BSb, sheet by RPBE (remark: without LO-TO splitting) -> highest zone-center phonon 698 cm⁻¹
YTaCu2Si4 (P4mm) by MACE-MPA-0 (machine-learned potential) (remark: without LO-TO splitting) -> highest zone-center phonon 325 cm⁻¹
PbSi<sub>5</sub>C<sub>6</sub> (P3m1, No. 156) by PET-OMAD-S+D3(BJ) (machine-learned potential) (remark: without LO-TO splitting) -> highest zone-center phonon 915 cm⁻¹
NbMnCoAl (F-43m, No. 216), -1% biaxial strain parallel to (001) by DFT-LDA (remark: without LO-TO splitting) -> highest zone-center phonon 355 cm⁻¹